DFT results

The point defect Oᵢ[0] in Dion–Jacobson BiCsNb₂O₇ (44-atom host supercell) was studied in r2SCAN+D3(BJ), where its calculated widest gap in the density of states around E_F equals 2.659 eV and its calculated HOMO-LUMO energy gap ΔE_HL equals 2.659 eV.
Within PET-OMAD-S (machine-learned potential), CaPt₅Y₄ in P4/mmm is found to have a formation energy per atom of -1.1 eV/atom.